First-principles data

amorphous Ga-Zn oxide (Ga:Zn = 2:1), Ga atom (bonded to 4 O and 1 H; to 4 O without the defect; 1.62 Å from the defect) at an O vacancy holding one H (charge +1; as H on metal; the missing O was bonded to 2 Ga and 1 Zn; nearest metals Ga at 1.6 Å, Zn at 1.9 Å, Ga at 2.1 Å, Zn at 3.4 Å and Zn at 3.7 Å) by r²SCAN (remark: such values missed their lab check; a learned potential made the glass) => ⁷¹Ga NMR quadrupolar coupling parameter C_Q -16.4 MHz, quadrupolar asymmetry parameter η<sub>Q</sub> 0.21